DFT results

* Cu [#225], Zn_Cu-C_i pair, cell with 108 lattice sites, defect–defect distance 4.02 Å, 1 bridging host atom, C 6-fold coordinated to Cu: r2SCAN meta-GGA change in the relaxation volume on pairing -0.1 Å³, largest displacement of a host atom 0.12 Å, Bader charge of Zn 0.27 e, shortest Zn-Cu distance 2.49 Å, displacement of Zn off the lattice site 0.03 Å, Bader charge of C -0.94 e
* α-quartz SiO2 [P3221], interstitial H next to interstitial H, charge 0, C2 symmetry, atom: one of the defect's two H, with 1 H as neighbours: r2SCAN meta-GGA single-atom (Einstein) wavenumber (stiffest axis, with all other atoms held) 3215 cm-1, single-atom (Einstein) wavenumber (middle axis, with all other atoms held) 833 cm-1, single-atom (Einstein) wavenumber (softest axis, with all other atoms held) 483 cm-1
* two-atom system of uncharged C and Hf in free space, collision treated classically, repulsive wall only, lowest state found, as a function of relative translational energy: scalar-relativistic CCSD(T) (remark: not checked against measurements; less sure, as one determinant describes the pair poorly) momentum-transfer cross section (at 100 eV) 2.56 Å², momentum-transfer cross section (at 300 eV) 1.55 Å², momentum-transfer cross section (at 1000 eV) 0.774 Å², momentum-transfer cross section (at 3000 eV) 0.362 Å²
* TS of the TiI₃ + HI abstraction channel in the gas-phase reaction of H atoms with TiI₄, doublet PES: ωB97X-D3(BJ) magnitude of the imaginary frequency 173 cm-1, total Hirshfeld charge on the first reactant's atoms -0.03 e, net spin population on the first reactant's atoms 0.15
* C [#227], Li substitutional (Li$_{C}$), charge state 0, 3 unpaired spins, defect concentration 1e20 cm⁻³: r2SCAN + T-matrix and Boltzmann transport (remark: this method missed its lab check; leaves out scattering by the defect's spin or reorientation; rough, as an atom is too loosely held to be harmonic) mean phonon-defect scattering rate from the force-constant change alone (4 THz) 3.8 ns⁻¹, mean phonon-defect scattering rate from the force-constant change alone (6 THz) 9.9 ns⁻¹, mean phonon-defect scattering rate from the force-constant change alone (8 THz) 130 ns⁻¹, mean phonon-defect scattering rate from the force-constant change alone (12 THz) 44 ns⁻¹, mean phonon-defect scattering rate from the force-constant change alone (16 THz) 110 ns⁻¹, mean phonon-defect scattering rate from the force-constant change alone (24 THz) 120 ns⁻¹
* NbAl$_{3}$ [#139], O diffusing interstitially: r2SCAN meta-GGA (remark: not checked against measurements) migration barrier for diffusion within the (001) plane (without zero-point energy) 0.55 eV, migration barrier for diffusion within the (001) plane (with zero-point energy) 0.56 eV
* gas-phase reaction SiMe(NMe2)3 + NH3 → SiMe(NH2)(NMe2)2 + HNMe2: PBE0-D3(BJ) magnitude of the transition state's imaginary frequency 893 cm-1, N-H distance in the transition state (breaking bond) 1.379 Å, Si-N distance in the transition state (breaking bond) 1.928 Å, N-H distance in the transition state (forming bond) 1.186 Å, Si-N distance in the transition state (forming bond) 2.073 Å
* Ru(30-31) surface [#194], vicinal surface without reconstruction, (10-10) terraces ending in two closely spaced planes, edge termination ranked second in stability by PBEsol, whose most undercoordinated atom is 6-coordinate Ru: DFT (PBEsol) (remark: not checked against measurements) surface energy 3.70 J/m²
* In adatom on a free-standing GaS monolayer containing a single top-layer S vacancy, as-landed position, atom supplied from below: r2SCAN+rVV10 (remark: this method missed its lab check) height above the sheet's mid-plane -4.45 Å
* non-crystalline In-Ga oxide of metal composition In:Ga = 1:1, O atom (bonded to 3 Ga; 3.22 Å from the defect) at an O vacancy (charge +2; the missing O was bonded to 2 In and 1 Ga; nearest metals In at 2.1 Å, In at 2.7 Å, Ga at 3.0 Å, Ga at 3.1 Å and Ga at 3.2 Å): r2SCAN meta-GGA (remark: such values missed their lab check; a learned potential made the glass; includes a lasting rearrangement of the glass) quadrupole coupling C_Q of ¹⁷O 6.27 MHz, field-gradient asymmetry η 0.39
* Si, S substitutional paired with a Sn substitutional (S$_{Si}$–Sn$_{Si}$), q = +2: r2SCAN meta-GGA (remark: such values missed their lab check; one k-point can split like atoms by about 0.3 eV; the frozen core may make Si's shifts 10 to 20% too large) initial-state Si 2p binding-energy shift from the perfect crystal (mean over 3 atoms 3.0 Å from the defect's centre) 1.57 eV, initial-state Si 2p binding-energy shift from the perfect crystal (mean over 3 atoms 3.2 Å from the defect's centre) 0.57 eV, initial-state Si 2p binding-energy shift from the perfect crystal (mean over 5 atoms 4.0 Å from the defect's centre) 0.66 eV, initial-state Si 2p binding-energy shift from the perfect crystal (mean over 3 atoms 4.9 Å from the defect's centre, the lower in value of 2 sorts there) 0.49 eV, initial-state Si 2p binding-energy shift from the perfect crystal (mean over 3 atoms 4.9 Å from the defect's centre, the higher in value of 2 sorts there) 0.59 eV
* amorphous InGaZnO_x (In/Ga/Zn molar ratio 3/1/2), O atom (bonded to 4 In; 3.11 Å from the defect) at an O vacancy holding one H (charge +1; as H on metal; the missing O was bonded to 3 In and 1 Zn; nearest metals Zn at 2.0 Å, In at 2.2 Å, In at 2.5 Å, In at 2.5 Å and In at 3.6 Å): HSE06 on r2SCAN geometries (remark: such values missed their lab check; a learned potential made the glass) quadrupole coupling C_Q of ¹⁷O 2.35 MHz
* interstitial H in a-InGaZnO$_{4}$ at a reduced density of 5.53 g/cm³, realization no. 2 of the 168-atom cell, electron chemical potential at the CBM, atomic reference ½H$_{2}$: DD-PBE0 (remark: a learned potential made the glass; not checked against measurements; includes a lasting rearrangement of the glass) formation energy at the most stable site (charge -1, as a hydroxyl beside two trapped electrons) -0.25 eV
* gaseous TiCl, name: titanium monochloride: binary-encounter-Bethe (BEB) theory on Hartree-Fock orbitals with an ωB97M-V threshold (remark: not checked against measurements; Hartree-Fock's electronic state may differ from DFT's) total electron-impact ionization cross section at 50 eV 7.50 Å², total electron-impact ionization cross section at 70 eV 7.57 Å², total electron-impact ionization cross section at 100 eV 7.16 Å², total electron-impact ionization cross section at 200 eV 5.54 Å², total electron-impact ionization cross section at 500 eV 3.23 Å², total electron-impact ionization cross section at 1000 eV 1.95 Å²
* chlorine-covered silicon (001) 2×1 surface, reaction SiH3(g) + Cl* → SiH3Cl(g) (abstraction by a radical) at a surface Ge atom next to Si, A = 2.36 nm² per surface cell: rev-vdW-DF2//r2SCAN+rVV10 (remark: r2SCAN+rVV10 missed its lab check on barriers; no saddle was found) overall barrier (largest rise from any state to a later one, desorption included) 0.27 eV
* clean Mo(110) surface, Al atom (in C4H10AlO; bonded to O and C, and to 2 Mo of the surface) of reacted AlMe2(OiPr) (split into C4H10AlO (on Mo) and CH3 (on Mo)), areal coverage of 0.89 per square nanometer: RPBE ΔSCF on r2SCAN+rVV10 geometries (remark: not checked against measurements; other products may be lower) core-level Al 2p3/2 binding-energy shift (relative to Al bonded to O and 2 C in gaseous AlMe2(OiPr), after adding the adsorbate-free surface's work function) -2.30 eV